{"compound": "tetragonal Rh₅Fe₄Cr", "space_group": "P4/mmm", "method": "r²SCAN", "states at the Fermi level per eV per atom of its element (Cr 3d)": 0.92, "states at the Fermi level per eV per atom of its element (Fe 3d)": 1.00, "states at the Fermi level per eV per atom of its element (Rh 4d)": 0.28}
{"compound": "tetragonal Co₅TaTi₄", "space_group": "P4/mmm", "method": "r²SCAN", "mean interband ε2 from 800 to 2500 nm": 21}
{"compound": "monoclinic LiCm₂IrO₆", "space_group": "P2₁/c", "method": "r²SCAN", "volume [Å³/atom]": 11.9}
{"compound": "LiTlHgS2", "space_group": "C2/m", "method": "r²SCAN+rVV10", "calculated least direct gap [eV]": 1.60, "calculated band gap with spin-orbit coupling [eV]": 1.19}